## surface reaction CH2CHCH2O_ads → CH2CHCH2_ads + O_ads on single-crystal Co(0001)
harmonic transition-state theory on RPBE//rev-vdW-DF2 results
log10 of the forward rate constant in s⁻¹ (200 °C): 8.4
log10 of the forward rate constant in s⁻¹ (300 °C): 9.3
log10 of the forward rate constant in s⁻¹ (400 °C): 9.9
log10 of the backward rate constant in s⁻¹ (300 °C, per site at unit coverages): 2.3

## reaction iPr-dad* → CH3CH(CH3)NCHCHNC(CH3)CH3* + H* on Al/Ni-terminated NiAl(110), iPr-dad: 1,4-diisopropyl-1,4-diazabutadiene
harmonic transition-state theory on optB88-vdW//rev-vdW-DF2 results
remark: the same calculation in rev-vdW-DF2 missed its lab check on barriers
log10 of the forward rate constant in s⁻¹ (200 °C): 5.7
log10 of the forward rate constant in s⁻¹ (300 °C): 6.9
log10 of the forward rate constant in s⁻¹ (400 °C): 7.8
log10 of the backward rate constant in s⁻¹ (300 °C, per site at unit coverages): 8.0
log10 of the reaction probability per collision from the gas (300 °C): 0.0

## Ta(NH)F3* dissociation to Ta(NH)F2* + F* over ε-TaN(10-11) with N termination
harmonic transition-state theory on rev-vdW-DF2 results
remark: this method missed its lab check on barriers; an earlier saddle may be higher
log10 of the forward rate constant in s⁻¹ (200 °C): 9.3
log10 of the forward rate constant in s⁻¹ (300 °C): 10.0
log10 of the forward rate constant in s⁻¹ (400 °C): 10.5
log10 of the backward rate constant in s⁻¹ (300 °C, per site at unit coverages): 5.0

## the reaction SiBr2CH3* → SiBrCH3* + Br* on Si-terminated tetragonal MoSi2(112)
harmonic transition-state theory on RPBE//rev-vdW-DF2 results
log10 of the forward rate constant in s⁻¹ (200 °C): 6.8
log10 of the forward rate constant in s⁻¹ (300 °C): 7.8
log10 of the forward rate constant in s⁻¹ (400 °C): 8.5
log10 of the backward rate constant in s⁻¹ (300 °C, per site at unit coverages): 5.9

## surface reaction CH2CHCHO_ads → CH2CHCO_ads + H_ads on single-crystal Rh(111)
harmonic transition-state theory on rev-vdW-DF2 results
remark: this method missed its lab check on barriers
log10 of the forward rate constant in s⁻¹ (200 °C): 11.3
log10 of the forward rate constant in s⁻¹ (300 °C): 11.7
log10 of the forward rate constant in s⁻¹ (400 °C): 11.9
log10 of the backward rate constant in s⁻¹ (300 °C, per site at unit coverages): 8.1
log10 of the reaction probability per collision from the gas (300 °C): 0.0

## C2H4_ad → 2 CH2_ad on Ru(10-15)
harmonic transition-state theory on RPBE//rev-vdW-DF2 results
log10 of the forward rate constant in s⁻¹ (200 °C): 2.5
log10 of the forward rate constant in s⁻¹ (300 °C): 4.4
log10 of the forward rate constant in s⁻¹ (400 °C): 5.8
log10 of the backward rate constant in s⁻¹ (300 °C, per site at unit coverages): 6.2
log10 of the reaction probability per collision from the gas (300 °C): -2.6

## elementary step O3* → O2* + O* on O-covered Ir(111) with 5.8 preadsorbed O atoms per nm², cell cross-section 1.03 nm^2
harmonic transition-state theory on r²SCAN+rVV10//rev-vdW-DF2 results
remark: the same calculation in rev-vdW-DF2 missed its lab check on clean surfaces' barriers; an adsorbed state may be short-lived; it may split as it lands; no saddle was found on the path
log10 of the forward rate constant in s⁻¹ (200 °C): 12.9
log10 of the forward rate constant in s⁻¹ (300 °C): 13.0
log10 of the forward rate constant in s⁻¹ (400 °C): 13.1

## the reaction SiHF* → SiF* + H* on Si-terminated NbSi2(10-12)
harmonic transition-state theory on r²SCAN+rVV10//rev-vdW-DF2 results
remark: the same calculation in rev-vdW-DF2 missed its lab check on barriers; the surface itself rearranges
log10 of the forward rate constant in s⁻¹ (200 °C): 12.7
log10 of the forward rate constant in s⁻¹ (300 °C): 12.8
log10 of the forward rate constant in s⁻¹ (400 °C): 12.9

## the reaction CH2CC* → CHCC* + H* on Al-terminated Al3Ta(110)
harmonic transition-state theory on RPBE//rev-vdW-DF2 results
log10 of the forward rate constant in s⁻¹ (200 °C): 1.3
log10 of the forward rate constant in s⁻¹ (300 °C): 3.4
log10 of the forward rate constant in s⁻¹ (400 °C): 4.8
log10 of the backward rate constant in s⁻¹ (300 °C, per site at unit coverages): 2.1

## surface reaction Mo(CH2CHCHCH2)2_ads → Mo(CH2CHCHCH2)(CH2CHCHCH)_ads + H_ads on single-crystal Mo(110)
harmonic transition-state theory on r²SCAN+rVV10//rev-vdW-DF2 results
remark: the same calculation in rev-vdW-DF2 missed its lab check on barriers; the barrier may be far too high, as the path may not begin at the reactant's lowest pose
log10 of the forward rate constant in s⁻¹ (200 °C): 3.5
log10 of the forward rate constant in s⁻¹ (300 °C): 5.2
log10 of the forward rate constant in s⁻¹ (400 °C): 6.4
log10 of the backward rate constant in s⁻¹ (300 °C, per site at unit coverages): 0.3

## SiFI(ads) → SiF(ads) + I(ads) on Si-terminated Mo3Si(110)
harmonic transition-state theory on r²SCAN+rVV10//rev-vdW-DF2 results
remark: the same calculation in rev-vdW-DF2 missed its lab check on barriers
log10 of the forward rate constant in s⁻¹ (200 °C): 10.4
log10 of the forward rate constant in s⁻¹ (300 °C): 10.9
log10 of the forward rate constant in s⁻¹ (400 °C): 11.2
log10 of the backward rate constant in s⁻¹ (300 °C, per site at unit coverages): 9.8

## reaction Mo(N(CH3)2)3N* → Mo(N(CH3)2)2N* + N(CH3)2* on Mo/N-terminated β-Mo2N(001)
harmonic transition-state theory on rev-vdW-DF2 results
remark: this method missed its lab check on barriers
log10 of the forward rate constant in s⁻¹ (200 °C): 6.4
log10 of the forward rate constant in s⁻¹ (300 °C): 7.6
log10 of the forward rate constant in s⁻¹ (400 °C): 8.4
log10 of the backward rate constant in s⁻¹ (300 °C, per site at unit coverages): 6.2